First-principles data

Crystal & Symmetry & Case & Functional & Result \\
\hline
TcO3F & P21/c & - & r2SCAN and r2SCAN+rVV10 & ε(0) 7.1 \\
Ba₂Mg₃F₁₀ & No. 12 & negative charge carriers (e⁻) & HSE06 with spin–orbit coupling & Seebeck coefficient α for a doping density of 1e+18/cm³ at 900 K -549 uV/K; Seebeck coefficient α for a doping density of 1e+19/cm³ at 900 K -352 uV/K; Seebeck coefficient α for a doping density of 1e+20/cm³ at 900 K -168 uV/K \\
KGdTe4 & P4/nbm & at 300 K & r2SCAN+rVV10 & lattice thermal conductivity κ_L in the a direction 1.9 W/(m K); lattice thermal conductivity κ_l in the b direction 1.9 W/(m K); κ_L,c 0.61 W/(m K) \\
pyrochlore Y₂Ti₂O₇ & No. 227 & p-type transport & HSE06 with spin–orbit coupling & Seebeck coefficient α for a doping density of 1e+18/cm³ at 300 K 700 uV/K; Seebeck coefficient α for a doping density of 1e+19/cm³ at 300 K 502 uV/K; Seebeck coefficient α for a doping density of 1e+20/cm³ at 300 K 307 uV/K; Seebeck coefficient α for a doping density of 1e+21/cm³ at 300 K 130 uV/K \\